rock-salt InAs, In-site Mn, 1 in 16
functional: DFT-r2SCAN
N(E) within ~0.4 eV of EF: 0.479 states/eV per atom
DOS spin polarization near EF: 5.49 %
largest single-site spin moment (m_max): 3.825 μ_B

YIr2GaSi (space group P4/nmm), Sc substituting for Y, 1 in 8
functional: DFT-r2SCAN
N(E) within ~0.4 eV of EF: 0.406 states/eV per atom

rhombohedral Sc4Rh2PtGa (space group R-3m), Ga-site Sn, 1 in 4
functional: r2SCAN+SOC
N(E) within ~0.4 eV of EF: 0.508 states/eV per atom

ScPtGa (space group P-6m2)
functional: DFT-r2SCAN
N(E) within ~0.4 eV of EF: 0.538 states/eV per atom

trigonal CaMgCu2P2 (space group P-3m1), neutral P self-interstitial, 24-atom cell
functional: DFT-PBEsol
N(E) within ~0.4 eV of EF: 0.255 states/eV per atom

tetragonal TiAu8 (space group I4/mmm)
functional: OFR2
N(E) within ~0.4 eV of EF: 0.679 states/eV per atom

ScCu9Al2 (space group C2/m)
functional: DFT-r2SCAN
N(E) within ~0.4 eV of EF: 0.446 states/eV per atom

PtCu3 (space group Pm-3m)
functional: HISS
N(E) within ~0.4 eV of EF: 0.238 states/eV per atom

Al3InGa2Te6 (space group Cm)
functional: DFT (LDA)
N(E) within ~0.4 eV of EF: 0.358 states/eV per atom
mixing enthalpy with respect to C2/m In2GaTe3 and C2/m Al2GaTe3: 1.674 meV per atom

trigonal MgScSe2 (space group P-3m1), neutral Se self-interstitial, 36-atom cell
functional: DFT-HSE06
N(E) within ~0.4 eV of EF: 0.212 states/eV per atom

tetragonal AuZn4Ga (space group P4/mmm), Ga-site Si, 1 in 4
functional: DFT-HSE06
N(E) within ~0.4 eV of EF: 0.206 states/eV per atom

tetragonal HfFe4Al8 (space group I4/mmm), Al-site Ga (12-fold site), 1 in 32
functional: DFT-r2SCAN
N(E) within ~0.4 eV of EF: 0.439 states/eV per atom
DOS spin polarization near EF: -23.59 %
net magnetic moment of the simulation cell (spin only): 25.45 μ_B
largest single-site spin moment (m_max): 1.925 μ_B